antipolar orthorhombic (Pbca) Hf0.5Zr0.5O2 with Ga on 12.5% of the cation sites and compensating vacancies on 3.12% of the O sites, clamped to the polar phase's (001) plane at 0% biaxial strain, in its own lowest orientation, one quasi-random Hf14Zr14Ga4O62 cell; r²SCAN+rVV10; effective coordination number of Ga 5.4; mean bond length of Ga 2.006 Å; effective coordination number of Hf 6.5; mean bond length of Hf 2.121 Å; effective coordination number of Zr 6.7; mean bond length of Zr 2.148 Å
layered hexagonal GaN co-doped with 16.7 cat% Be and 16.7 cat% Ti, held flat, zero stress, one Ga32Be8Ti8N48 special quasirandom structure (SQS); r²SCAN+rVV10; effective coordination number of Ga 3.6; mean bond length of Ga 1.937 Å; effective coordination number of Be 3.0; mean bond length of Be 1.754 Å; effective coordination number of Ti 4.0; mean bond length of Ti 1.947 Å
(Zn, Ge)-codoped GaN in the rocksalt structure (4.17% and 4.17% of cation sites, respectively), zero stress, one Ga44Zn2Ge2N48 special quasirandom structure (SQS); r²SCAN+rVV10; effective coordination number of Ga 6.0; mean bond length of Ga 2.104 Å; effective coordination number of Ge 6.0; mean bond length of Ge 2.034 Å; effective coordination number of Zn 6.0; mean bond length of Zn 2.185 Å
rock salt GaN with Mg on 8.33% of the cation sites and Ta on 4.17% of the cation sites, stress-free, one quasi-random Ga42Mg4Ta2N48 cell; r²SCAN+rVV10; effective coordination number of Ga 5.9; mean bond length of Ga 2.106 Å; effective coordination number of Ta 5.8; mean bond length of Ta 2.087 Å; effective coordination number of Mg 6.0; mean bond length of Mg 2.185 Å
In-substituted GaN in the layered hexagonal phase, kept flat, with In at 16.7% cation-site occupancy, in-plane lattice fixed to that of wurtzite (0001) at +1% biaxial strain, one Ga40In8N48 special quasirandom structure; r²SCAN+rVV10; effective coordination number of Ga 3.1; mean bond length of Ga 1.869 Å; effective coordination number of In 3.7; mean bond length of In 2.087 Å; effective coordination number of N 3.0; mean bond length of N 1.886 Å
(Mg, Ta)-codoped GaN in the rocksalt structure (16.7% and 8.33% of cation sites, respectively), zero stress, one Ga36Mg8Ta4N48 special quasirandom structure (SQS); r²SCAN+rVV10; effective coordination number of Ga 5.8; mean bond length of Ga 2.107 Å; effective coordination number of Ta 5.7; mean bond length of Ta 2.081 Å; effective coordination number of Mg 5.9; mean bond length of Mg 2.191 Å
layered hexagonal (held flat) GaN with Li on 8.33% of the cation sites and Zr on 16.7% of the cation sites, stress-free, one quasi-random Ga36Zr8Li4N48 cell; r²SCAN+rVV10; effective coordination number of Ga 3.8; mean bond length of Ga 1.969 Å; effective coordination number of Zr 4.5; mean bond length of Zr 2.103 Å; effective coordination number of Li 4.2; mean bond length of Li 2.112 Å
layered hexagonal (held flat) GaN with Ca on 33.3% of the cation sites and Nb on 16.7% of the cation sites, stress-free, one quasi-random Ga24Ca16Nb8N48 cell; r²SCAN+rVV10; effective coordination number of Ga 4.0; mean bond length of Ga 2.006 Å; effective coordination number of Nb 4.4; mean bond length of Nb 2.023 Å; effective coordination number of Ca 4.8; mean bond length of Ca 2.328 Å